Q: What does r2SCAN+rVV10 give for SrGa2As2 (P21/c)?
A: The volume per atom is 23.9 Å³ per atom.